We ran PET-MAD-S 1.6 (machine-learned potential) on RbTlCu4Cl4I2 [Pm] and found that its G_Hill is 10.82 GPa, its aggregate Young's modulus Y (VRH) is 27.11 GPa, its Poisson's ratio (Hill) is 0.253, its speed of sound (longitudinal, polycrystalline) is 2.588 km/s, its transverse wave speed c_T in a polycrystalline solid is 1.488 km/s and its Debye characteristic temperature from elastic data is 164.8 K.